Within r2SCAN+rVV10, a slab model of the tetragonal ZrO<sub>2</sub> (112) surface (P42/nmc, free-standing, 8 cation layers) (planes indexed using lattice constants 3.6, 3.6, 5.2 Å, after adsorption of 1 HF on each face of the 37 Å² cell) (remark: not checked against measurements; it may have no barrier to the lower form; only metastable) is found to have a ΔE above the lowest-energy configuration found for the same film of 29 meV per cation.